1. ZnTiN$_{2}$ (I-42d, no. 122), (001) biaxial strain, ε = +1.5%: DFT (r2SCAN) lattice constant a 4.652 Å, lattice constant c 8.965 Å, density 4.837 g/cm³, mean distance to the nearest neighbour 1.960 Å, shortest distance from Ti to its first shell of neighbours 1.928 Å, longest distance from Ti to its first shell of neighbours 1.928 Å